Calculated properties

a-SiO2 (1.4 free OH nm⁻²), etch step (*O)2Si(OH)2 + H2O(g) → (*O)Si(OH)3 + *OH (H2O breaking the Si-O back bond, with a neighbouring group of the surface as the proton's relay; once the site has reacted with 1 H2O), initial coordination shell of the reacting Si: 4 O at 1.61, 1.63, 1.63 and 1.64 Å, scissile bond 1.63 Å, supercell area 1.45 nm² by RPBE//r2SCAN+rVV10 (remark: r2SCAN+rVV10 missed its lab check on barriers; a higher saddle may lie on the way; one patch of a glass that a learned potential made; one site of one small amorphous model; other bonds change too; the saddle covers only a later part of the step; the saddle covers only part of the step; the surface is metastable, as it has a lower form) -> reverse barrier 1.09 eV
β-Si3N4(0001) surface with 6.0 NH2/nm² and 6.0 NH/nm², reaction N-SiH3* + N2H4 → N-SiH2(NHNH2)* + H2 (co-reactant's ligand exchange; following N-H* + SiH3(NiPr2) → N-SiH3* + HNiPr2; the grafted Si is bonded to one NH of the surface), lateral cell size 1.50 nm² by HSE06-D3(BJ)//r2SCAN+rVV10 with a CCSD(T) cluster correction (remark: r2SCAN+rVV10 missed its lab check on barriers; a higher saddle may lie on the way; the saddle covers only a later part of the step; the saddle covers only part of the step) -> reverse barrier (from the adsorbed products) 1.63 eV
dangling bond of C3≡Si• type near the SiO2/4H-SiC(11-20) interface, 0.8 Å into the 4H-SiC from interface 1, total charge 0, reaction: Si-H + H2O → Si-OH + H2 by r2SCAN+rVV10 (remark: one path at one site in one model; more than one step, with one saddle converged; the products have a lower arrangement; not checked against measurements) -> reverse barrier 0.39 eV
amorphous HfO2 with 6.7 F per nm², etch step *HfF4 + HF(g) → *HfF4-F + H (on 1 O), where F is shared with Hf (HF splitting its H-F bond), at a site where one Hf atom starts bonded to O at 1.96, O at 2.03, O at 2.03, F at 2.16, F at 2.18, F at 2.25, F at 2.43 Å, 1.19 nm² cell by r2SCAN+rVV10 (remark: not checked against measurements; a barrierless path may exist; a higher saddle may lie on the way; one patch of a glass that a learned potential made; one site of one small amorphous model; other bonds change too; the product isn't quite the equation's; the saddle covers only a later part of the step; the saddle covers only part of the step; the surface is metastable, as it has a lower form) -> reverse barrier 0.15 eV
bare (111) facet of bixbyite-structured Y2O3, ligand transfer O* + COF2 → O-COF* + F*, which hands F to a top Y atom (originally bonded to 5 O), A = 1.94 nm² per surface cell by rev-vdW-DF2//r2SCAN+rVV10 (remark: not checked against measurements; a higher saddle may lie on the way; the saddle covers only a later part of the step; the saddle covers only part of the step) -> reverse barrier 1.34 eV
4H-SiC(000-1) with one F on each top C atom, etch step F(g) → F (on its neighbour Si), with the surface's C-Si parted (the first reaction of F• near the C-Si back bond of (*Si)3CF), A = 0.98 nm² per surface cell by HSE06-D3(BJ)//r2SCAN+rVV10 (remark: this method missed its lab check on barriers; another bond may react more easily; its electronic state is in doubt; on the hexagonally stacked one of this polytype's two terraces; semilocal DFT tends to lower or remove radicals' barriers) -> reverse barrier 1.64 eV
bare zinc-blende ZnS(110), etch step *ZnCl + HCl(g) → *ZnCl-Cl + H (on 1 S) (HCl splitting its H-Cl bond; once the site has reacted with 1 HCl), 1.22 nm² cell by RPBE//r2SCAN+rVV10 (remark: not checked against measurements; a barrierless path may exist; a higher saddle may lie on the way; the saddle covers only a later part of the step; the saddle covers only part of the step) -> reverse barrier 0.07 eV
AlN(0001), with three F for every four top Al atoms, etch step *AlF2 + *N + HF(g) + H2O(g) → *AlF2-F + *N-H + H2O(g) (HF splitting its H-F bond over AlF2 and N, with H2O as the proton's relay), 1.00 nm² slab model by HSE06-D3(BJ)//r2SCAN+rVV10 (remark: not checked against measurements; a barrierless path may exist; a higher saddle may lie on the way; a lower path may exist; other bonds change too; the polar slab has an unscreened field; the product isn't quite the equation's; the saddle covers only a later part of the step; the saddle covers only part of the step) -> reverse barrier (from the adsorbed products) 1.03 eV